Simulation summary

a t-HfO2 (110) slab in vacuum (P42/nmc, 6 cation layers) (indexed on a 3.6 × 3.6 × 5.2 Å cell, at -3% biaxial strain, bare) was studied in one-shot HSE06 on r²SCAN+rVV10 orbitals and geometries (remark: not checked against measurements; it may have no barrier to the lower form; only metastable), where its surface energy (mean of both faces, relative to the equally strained crystal) equals 1.61 J/m² and its energy relative to the bulk monoclinic (P21/c) phase without strain equals 668.0 meV per cation. Within LDA on r²SCAN+rVV10 geometries, a substrate-free ZrO2 film with a thickness of 6 cation layers, cut parallel to the (001) plane of the polar Pca21 crystal (polar axis c, at -1.5% biaxial strain, with 1 × (OH⁻ added on the positive face and H⁺ added on the negative face) per 26 Å² cell) (remark: not checked against measurements) is found to have a surface energy (mean of both faces, relative to the equally strained crystal and free H2O at 0 K) of 1.27 J/m², an energy relative to the bulk monoclinic (P21/c) phase without strain and free H2O at 0 K of 375.7 meV per cation and an energy of the equally strained crystal that it was cut from relative to the bulk monoclinic (P21/c) phase without strain of 34.1 meV per cation. Within r²SCAN on r²SCAN+rVV10 geometries, an isolated slab with 8 metal-atom layers built from bulk antipolar Pbca Hf0.5Zr0.5O2 in the (201) orientation (indexed on a 10.0 × 5.2 × 5.1 Å cell, Hf and Zr in alternate planes, bare) (remark: not checked against measurements) is found to have a surface energy (mean of both faces) of 1.63 J/m², an energy relative to the bulk monoclinic (P21/c) phase of 515.8 meV per cation, an energy of the crystal that it was cut from relative to the bulk monoclinic (P21/c) phase of 40.9 meV per cation and a magnitude of the difference between its faces' vacuum levels of 0.01 eV.